| compound | case | method | P-Si distance at the transition state (a bond that the reaction forms) [Å] | H-H distance at the transition state (a bond that the reaction forms) [Å] | P-H distance at the transition state (a bond that the reaction breaks) [Å] | Si-H distance at the transition state (a bond that the reaction breaks) [Å] | lower bound on the transition state's imaginary frequency [cm-1] |
|---|---|---|---|---|---|---|---|
| H-covered Si(001)-2×1, strained by +1.5% in its plane | reaction PH3(g) + H* → PH2* + H2(g) (exchange with a surface group; the two bonds swap partners) at a surface Si atom, 2.44 nm² cell | r2SCAN+rVV10 | 2.35 | 1.27 | 1.54 | 1.80 | 1376 |